Simulation summary

r2SCAN+rVV10 gives the band of the bend of OH bonded to Ga and In (mixed with the bend of OH bonded to Ga; the lower in wavenumber of 2 such; one mode per cell) at the reacting site after the step O-AlCl2* + H2O → O-AlCl(OH)* + HCl (earlier: AlCl3 monomer binds at O-H and loses Cl as HCl) on amorphous InGaZnO<sub>4</sub> surface with 6.9 OH groups per nm² (1.2 nm² per periodic cell) (remark: such values missed their lab check in r2SCAN+rVV10; one small patch, and a learned potential made the glass; noisy force constants; the product may have lower forms) a harmonic vibrational frequency of 878 cm⁻¹ and a harmonic freq. (deuterated, H → D) of 642 cm⁻¹.

r2SCAN+rVV10 predicts that the band of the umbrella of CH3 bonded to N (mixed with the antisymmetric deformation of CH3 bonded to N; 6 modes per cell) at the reacting site after the step Si-H* + Hf(NMe2)4 → Si-Hf(NMe2)3* + HNMe2 on H-terminated 4H-SiC(0001) (one H per surface Si atom) (1.0 nm² per periodic cell) (remark: the product may have lower forms) has a harmonic band position averaged over modes with intensities as weights of 1443 cm⁻¹ and a harmonic freq. (deuterated, H → D) of 1101 cm⁻¹.

PBEsol predicts that the band of the Si-N stretch of NH2 bonded to Si (2 modes per cell) at the reacting site before the step N-HfCl(NH2)2* + NH3 → N-Hf(NH2)3* + HCl (earlier: HfCl4 binds at N-H and loses Cl as HCl, then NH3 replaces the grafted group's Cl with NH2, releasing HCl (twice)) on β-Si<sub>3</sub>N<sub>4</sub>(0001) with NH<sub>2</sub> and NH coverages of 6.0 and 6.0 nm⁻² (1.5 nm² per periodic cell) (remark: such values missed their lab check in r2SCAN+rVV10; less sure, as it couples to atoms that were held) has a harmonic band position averaged over modes with intensities as weights of 829 cm⁻¹.

RPBE predicts that F on S's site next to O on S's site in 2H-MoS2 (space group P63/mmc) (2H polytype, at the measured lattice, charge -1, Cs symmetry, local vibrational mode: the 3rd highest of 4) (remark: may lie within the host's longitudinal optical band) has a harmonic frequency of 475 cm⁻¹.

rev-vdW-DF2 gives the band of the skeletal bend at CH bonded to two C and three Mo (the 5th highest in wavenumber of 5 such; one mode per cell) at the reacting site after the step Pt(MeCp)Me3 → Pt(MeCp)Me2* + Me* on adsorbate-free Mo(110) (1.1 nm² per periodic cell) (remark: such values missed their lab check in r2SCAN+rVV10; other bonds also changed, which the equation doesn't show; the product may have lower forms) a harmonic vibrational frequency of 300 cm⁻¹.

rev-vdW-DF2 gives the band of the bend of SiH bonded to three Si (8 modes per cell) at the reacting site after the step SiCl4(g) → SiCl3* + Cl* (at two bonded surface atoms (bare Si and bare Si)) on H-terminated Si(110) (apart from the reaction site) (1.3 nm² per periodic cell) (remark: the product may have lower forms) a harmonic band position averaged over modes with intensities as weights of 609 cm⁻¹.

HSE06 at r2SCAN's lattice predicts that the C<sub>Al</sub>–C<sub>Al</sub> complex in sapphire (alumina) (charge +4, Ci symmetry, local vibrational mode: the 3rd highest of 6, shared by the defect's C and C) (remark: its lab check passed, but had no case like this) has a harmonic frequency of 1352 cm⁻¹.

rev-vdW-DF2 gives the band of the O-H stretch of weakly hydrogen-bonded OH bonded to Ru and Si (one mode per cell) at the reacting site after the step O-H* + Ru(EtCp)(dmpd) → O-Ru(dmpd)* + EtCpH (dmpd = 2,4-dimethylpentadienyl) on (101) surface of α-cristobalite SiO<sub>2</sub> with 4.9 Q³ silanols/nm² (1.6 nm² per periodic cell) (remark: such values missed their lab check in r2SCAN+rVV10; the product may have lower forms) a harmonic vibrational frequency of 3477 cm⁻¹.

PBEsol at r2SCAN's lattice predicts that C on O's site next to Ta on Hf's site in HfZrO4 (space group Pc) (polar orthorhombic phase, Hf and Zr in alternate (001) planes, charge +3, at a 3-fold site of O, C1 symmetry, local vibrational mode: the only one) (remark: its lab check passed, but had no case like this) has a harmonic frequency of 956 cm⁻¹.

r2SCAN predicts that the P<sub>Si</sub>–B<sub>Si</sub> complex in hafnon (hafnium silicate) (charge 0, Cs symmetry, local vibrational mode: the 4th highest of 6, in a phonon gap) (remark: its lab check passed, but had no case like this) has a harmonic frequency of 783 cm⁻¹ and a harmonic vibrational frequency with the defect's ¹¹B replaced by ¹⁰B of 809 cm⁻¹.

HSE06 at r2SCAN's lattice predicts that the F<sub>i</sub>–Si<sub>Zr</sub> complex in monoclinic zirconia (charge -1, C1 symmetry, local vibrational mode: the 2nd highest of 4, mainly a stretch of O-Si) (remark: its lab check passed, but had no case like this) has a harmonic frequency of 1047 cm⁻¹.

rev-vdW-DF2 gives the band of the wag of NH2 bonded to two Hf (mixed with the twist of NH2 bonded to two Hf; 2 modes per cell) at the reacting site before the step N-H* + MoO2Cl2 → N-MoO2Cl* + HCl on aminated monoclinic HfO2(001), with 3.8 bridging NH2 and 3.8 bridging OH per nm² (1.1 nm² cell) (remark: such values missed their lab check in r2SCAN+rVV10) a harmonic band position averaged over modes with intensities as weights of 710 cm⁻¹.

RPBE at r2SCAN's lattice gives the Va<sub>Sb</sub>–Si<sub>Sb</sub> complex in cubic gallium antimonide (charge 0, C1 symmetry, local vibrational mode: the 3rd highest of 3) a harmonic wavenumber for a supercell of 64 lattice sites with single-k-point sampling of 318 cm⁻¹.

r2SCAN+rVV10 gives the band of the O-H stretch of OH bonded to three Ti (4 modes per cell) on TiN(111) with the next N layer sites fully taken by O and one third of the O capped with H (0.9 nm² per periodic cell) (remark: such values missed their lab check in r2SCAN+rVV10; an idealized termination) a harmonic band position averaged over modes with intensities as weights of 3781 cm⁻¹, an anharmonic frequency (Morse estimate) of 3588 cm⁻¹ and a harmonic freq. (deuterated, H → D) of 2753 cm⁻¹.

HSE06 at r2SCAN's lattice predicts that the H<sub>i</sub>–F<sub>O</sub> complex in alpha-quartz germanium dioxide (charge 0, C1 symmetry, local vibrational mode: the 2nd highest of 3, mainly a stretch of Ge-F, in a phonon gap) (remark: its lab check passed, but had no case like this) has a harmonic frequency of 688 cm⁻¹.

r2SCAN+rVV10 predicts that the band of the bend of OH bonded to Al and Hf (the lower in wavenumber of 2 such; one mode per cell) at the reacting site after the step O-H* + Hf(NMe2)4 → O-Hf(NMe2)3* + HNMe2 on OH/H-terminated AlN(10-10) (one OH on each surface Al, one H on each surface N) (0.9 nm² per periodic cell) (remark: noisy force constants; the product may have lower forms; less sure, as it couples to atoms that were held) has a harmonic vibrational frequency of 597 cm⁻¹ and a harmonic freq. (deuterated, H → D) of 429 cm⁻¹.

RPBE predicts that the F<sub>i</sub>–C<sub>Ge</sub> complex in diamond-cubic germanium (space group #227) (at the measured lattice, charge +1, Cs symmetry, local vibrational mode: the 2nd highest of 4) has a harmonic wavenumber for a supercell of 64 lattice sites with single-k-point sampling of 538 cm⁻¹.

r2SCAN predicts that the N<sub>i</sub>–P<sub>N</sub> complex in wurtzite gallium nitride (space group #186) (charge +1, C1 symmetry, local vibrational mode: the 4th highest of 6 found about its light atoms, mostly of atoms other than the defect's P and N, in a phonon gap) (remark: its lab check passed, but had no case like this) has a harmonic frequency of 516 cm⁻¹ and a mode wavenumber in the harmonic approximation (one N 1.78 Å from the defect's P labelled as ¹⁵N rather than ¹⁴N) of 507 cm⁻¹.

PBEsol gives the band of the bend of CH bonded to two C and two Ta (mixed with the skeletal bend at CH bonded to two C and two Ta; the 9th highest in wavenumber of 9 such; one mode per cell) at the reacting site after the step RuCp2 → Ru(C5H5)* + C5H5* on adsorbate-free Ta(110) (1.2 nm² per periodic cell) (remark: such values missed their lab check in r2SCAN+rVV10; the product may have lower forms) a harmonic vibrational frequency of 692 cm⁻¹.

r2SCAN+rVV10 gives the band of the Mo-O stretch of O bonded to Mo and W (one mode per cell) at the reacting site after the step MoOCl4 → MoOCl3* + Cl* on adsorbate-free W(110) (1.1 nm² per periodic cell) (remark: such values missed their lab check in r2SCAN+rVV10; the product may have lower forms) a harmonic vibrational frequency of 468 cm⁻¹.

PBEsol at r2SCAN's lattice predicts that the O<sub>i</sub>–Hf<sub>Y</sub> complex in cubic yttrium oxide (charge -2, C1 symmetry, local vibrational mode: the highest of 3, mainly a stretch of Hf-O) (remark: its lab check passed, but had no case like this) has a harmonic frequency of 659 cm⁻¹.